| Formula | Space group | System | Method | Result |
|---|---|---|---|---|
| BaEu₄Sc | P4/mmm, tetragonal | - | PET-OMat-S (machine-learned potential) | minimum optical phonon frequency ω_min at the Γ point (imaginary modes negative) 33.47 cm⁻¹ |
| Ti₂HfBi | P4/mmm, tetragonal | on the lattice of Ti2TaBi | DFT (PBEsol) | minimum optical phonon frequency ω_min at the Γ point (imaginary modes negative) 108.7 cm⁻¹ |
| BaSrBiSbO6 | R3 | - | PET-OMat-S (machine-learned potential) | minimum optical phonon frequency ω_min at the Γ point (imaginary modes negative) 90.41 cm⁻¹ |
| InAl3N2As2 | P3m1 | - | DFT (r2SCAN) | minimum optical phonon frequency ω_min at the Γ point (imaginary modes negative) 52.52 cm⁻¹ |
| LiVS₃ | Cm, monoclinic | - | PET-MAD-S 1.6 (machine-learned potential) | minimum optical phonon frequency ω_min at the Γ point (imaginary modes negative) 108.9 cm⁻¹ |
| W₂Al | P3̄m1, trigonal | - | DFT (PBEsol) | minimum optical phonon frequency ω_min at the Γ point (imaginary modes negative) 151.9 cm⁻¹; phonon resistivity ρph perpendicular to c at room temperature 14.29 μΩ cm; ρph(300 K) along c 20.41 μΩ cm; EPC constant λ 0.549; electron MFP at room temperature 6.486 nm |
| Al₂BP₂As | I4̄m2, tetragonal | - | DFT (PBEsol) | minimum optical phonon frequency ω_min at the Γ point (imaginary modes negative) 92.32 cm⁻¹ |
| VNi₅ | Cmmm, orthorhombic | - | DFT (PBEsol) | minimum optical phonon frequency ω_min at the Γ point (imaginary modes negative) 182.9 cm⁻¹ |
| Nb₃CuAu₂Zn₆ | Cmmm, orthorhombic | -2.4% uniaxial strain along [010] | CHGNet 0.3.0 (machine-learned potential) | minimum optical phonon frequency ω_min at the Γ point (imaginary modes negative) 23.13 cm⁻¹ |
| Nb₁₁Os | Immm, orthorhombic | - | DFT (r2SCAN) | minimum optical phonon frequency ω_min at the Γ point (imaginary modes negative) 112.9 cm⁻¹ |
| MgS | P42/mnm | -2% biaxial strain in the (110) plane | DFT (r2SCAN) | minimum optical phonon frequency ω_min at the Γ point (imaginary modes negative) 51.32 cm⁻¹; average lattice thermal conductivity at room temperature 16.66 W/m·K; phonon thermal conductivity perpendicular to the c-axis at room temperature 14.91 W/m·K; lattice thermal conductivity in the c direction at room temperature 20.17 W/m·K; average κL at room temperature (isotopically pure) 17.15 W/m·K |
| Cs2TlVSe4 | I-42m | -0.75% uniaxial strain along [110] | DFT (r2SCAN) | minimum optical phonon frequency ω_min at the Γ point (imaginary modes negative) 30.11 cm⁻¹ |